Task: estimate the HISS result for the H–H complex (H_i–H_i) in m-hafnium(IV) oxide (total spin moment of 0 μB in the 0 charge state and 1 μB in the -1 charge state) (remark: one charge is never the lowest (negative U); one vibration describes it poorly; from an extrapolated curve; such barriers missed their lab check, and real ones can be far lower).
Answer: classical electron-capture energy barrier from the crossing of the configuration-coordinate curves, initial charge 0 0.50 eV and electron capture barrier from Marcus theory (initial charge state 0) 0.27 eV